First-principles data

Calculations on gaseous ScCl2(OSiMe3) (name: dichloro(trimethylsiloxo)scandium) with ωB97X-D3(BJ) yield a Hirshfeld charge on Sc of 0.75 e, a charge on each chlorine atom by Hirshfeld partitioning of -0.27 e and a Hirshfeld group charge on the trimethylsiloxy ligand of -0.20 e.